Calculated properties

The Pd<sub>Ga</sub> defect in wurtzite GaN [P6<sub>3</sub>mc] (charge -1, spin 1, about Cs symmetry, nucleus: Ga with 4 N at 1.91 to 1.95 Å, 3.19 Å from the atom with the most spin) was studied in hybrid DFT (HSE06) (remark: the isotropic part lacks core polarization), where its isotropic ⁶⁹Ga hyperfine coupling a equals -10.5 MHz and its axial ⁶⁹Ga hyperfine coupling b (A∥ = a + 2b) equals 0.89 MHz.